Simulation summary

DFT-HSE06 run on (010)-oriented Sc₃NO₃ surface [P2₁/m], t_film = 4.7 Å finished: ionization potential = 5.7 eV
DFT-PBEsol run on (100)-oriented Pb₃S₂Se surface [Immm], t_film = 8.4 Å finished: ionization potential = 4.6 eV
DFT-PBEsol run on (100)-oriented Li₂AcBS₄ surface [I4̄2m], t_film = 9.5 Å finished: ionization potential = 6.0 eV
r²SCAN+D4 run on (112̄0)-oriented InAlBP₃ surface [P3m1], t_film = 7.4 Å finished: ionization potential = 5.4 eV
DFT-HSE06 run on (111)-oriented Rb₂PdI₆ surface [Fm3̄m], t_film = 12.8 Å finished: ionization potential = 6.1 eV
optB88-vdW run on (0001)-oriented Na₂Li₂PbSb₂ surface [R3̄m], t_film = 8.4 Å finished: ionization potential = 2.9 eV
r²SCAN+SOC run on InBiS2 [C2/m], (010) surface, 3.7 Å film finished: ionization potential = 5.7 eV
DFT-r2SCAN run on (112̄0)-oriented BeHgZn₂S₄ surface [R3m], t_film = 7.5 Å finished: ionization potential = 6.2 eV
DFT-HSE06 run on (112̄0)-oriented CsAgSnCl₆ surface [P312], t_film = 10.2 Å finished: ionization potential = 7.2 eV
HISS run on (010)-oriented Ga₃P₂As surface [Cc], t_film = 17.5 Å finished: ionization potential = 5.9 eV
PBEsol+SOC run on (001)-oriented TlAt surface [Fm3̄m], t_film = 7.0 Å finished: ionization potential = 4.6 eV
HISS run on (010)-oriented B₅P₂AsSb₂ surface [Imm2], t_film = 3.4 Å finished: ionization potential = 5.7 eV
DFT-r2SCAN run on (010)-oriented Ca₂N₂S surface [C2/c], t_film = 5.8 Å finished: ionization potential = 3.1 eV
DFT-r2SCAN run on (001)-oriented AuGaTe₃ surface [P1̄], t_film = 12.5 Å finished: ionization potential = 5.0 eV
DFT-HSE06 run on (010)-oriented NaO₂Br surface [P2₁/c], t_film = 11.3 Å finished: ionization potential = 5.5 eV
DFT-HSE06 run on InGaO2 [R-3m], (11-20) surface, 6.0 Å film finished: ionization potential = 4.5 eV
DFT-r2SCAN run on (100)-oriented Ga₂AlP₃ surface [C2], t_film = 5.8 Å finished: ionization potential = 5.7 eV
DFT-HSE06 run on (101̄1)-oriented BaBi₂O₆ surface [P3̄1m], t_film = 7.4 Å finished: ionization potential = 7.6 eV
HISS run on (112̄0)-oriented 2H-YCuO₂ surface [P6₃/mmc], t_film = 7.0 Å finished: ionization potential = 5.3 eV
rev-vdW-DF2 run on HfSnO₄, (001)-oriented film, ~10 Å thick, indexed on the ordered crystal's axes, outermost O replaced by S finished: ionization potential = 7.0 eV
DFT-r2SCAN run on (100)-oriented Na₄TlI₅ surface [Immm], t_film = 9.1 Å finished: ionization potential = 5.3 eV
DFT-r2SCAN run on Y2CI2, Sc substituting for Y in a sheet, 1 in 14 finished: ionization potential = 5.4 eV
PBEsol+SOC run on Ba2CdB2O6, (100) film, about 8 Å thick finished: ionization potential = 4.2 eV
DFT-HSE06 run on (100)-oriented Sc₂S₂Se surface [Immm], t_film = 11.1 Å finished: ionization potential = 5.7 eV